{"compound": "AlLiGeSe4", "space_group": "I-4, #82", "method": "r2SCAN+rVV10", "theoretical density [g/cc]": 4.13, "formation energy with respect to competing phases [meV atom⁻¹]": 11, "cohesion energy [eV/atom]": 3.72}
{"compound": "Sn2MgCaO6", "space_group": "P4/mmm, #123", "method": "DFT (r2SCAN)", "calculated energy gap [eV]": 2.35}
{"compound": "InLiS2", "space_group": "Pna2_1, #33", "method": "DFT (r2SCAN)", "electronic part of the relative permittivity at the r²SCAN level": 4.58}
{"compound": "LaCu4Ga", "space_group": "Cmmm", "method": "DFT (r2SCAN)", "rigidity modulus [GPa]": 42, "Young's modulus E [GPa]": 112}